First-principles data

## phosphorus–calcium neutral-atom pair in isolation, lowest electronic state found, interaction energy divided by the bare nuclear Coulomb repulsion
scalar-relativistic r²SCAN results
remark: not checked against measurements
φ(r = 0.45 Å): 0.0985
φ(r = 0.5 Å): 0.0819
φ(r = 0.6 Å): 0.0595
φ(r = 0.7 Å): 0.0457
φ(r = 0.8 Å): 0.0353
φ(r = 0.9 Å): 0.0261

## dicobalt hexacarbonyl tert-butylacetylene adsorbed on a free monolayer of MoS2, with one top S in 16 missing, molecular adsorption, coverage 0.72 nm⁻²
r²SCAN+rVV10 results
remark: not checked against measurements
adsorption energy (negative if bound): -0.91 eV

## the gas-phase dissociative ionization e⁻ + InMe2(PH3) → InMe(PH3) + CH3⁺ + 2 e⁻
ωB97M-V//ωB97X-D3(BJ) results
remark: not checked against measurements
reaction threshold energy from thermochemistry at 0 K: 10.93 eV

## sapphire (Al2O3), N–Hf defect pair (N_O–Hf_Al), charge 0, C1 symmetry, local vibrational mode: the only one
PBEsol at r²SCAN's lattice results
remark: its lab check passed, but had no case like this; the structure may be metastable in r2SCAN; may lie within the host's longitudinal optical band
harm. freq.: 906 1/cm